Simulation summary

Mg10MnBi6Te2 [P3m1] was studied in r²SCAN+rVV10, where its V/N equals 29.6 Å3/atom.
Within r2SCAN, ZnTi2Te4 [Fd-3m] is found to have a magnetic moment per atom of 0.29 μB per atom.
Within r²SCAN+DMFT at 600 K, paramagnetic, Ba3Fe2Sc2Ge2O5 [I4/mmm] (double counting: following, bands: r2scan, kelvin: 600) is found to have a DMFT bandgap Eg in the PM phase of 0.0 eV, a long-time local moment from DMFT of 2.33 Bohr magnetons and a DMFT local moment μ_loc (instantaneous) of 2.73 Bohr magnetons.
Within r²SCAN+rVV10, GeIrF8 [P-31m] is found to have a V/N of 11.7 Å3/atom.
Ni2Mo6N9 [P6_3/mcm] (double counting: fixed, bands: r2scan, kelvin: 600) was studied in r²SCAN+DMFT at 600 K with a fixed double counting, paramagnetic, where its DMFT bandgap Eg in the PM phase equals 0.0 eV, its largest long-lived local moment along one axis in paramagnetic DMFT equals 1.13 Bohr magnetons and its largest instantaneous local magnetic moment along one axis from DMFT equals 1.68 Bohr magnetons.
SiSb4 [P-3m1] was studied in r²SCAN+rVV10, where its density equals 5.94 g cm⁻³, its E_hull (compound itself excluded from the hull) equals 61 meV per atom, its cohesive energy equals 3.14 eV/atom and its Fermi-level density of states equals 0.18 per eV per atom.
the Mg4Ni2GeO8(001) surface [I4/mmm] was studied in r2SCAN, where its surface energy per unit area equals 1.11 J m⁻².
In2Si [P-3] was studied in r2SCAN, where its heat of formation equals 0.04 eV/atom.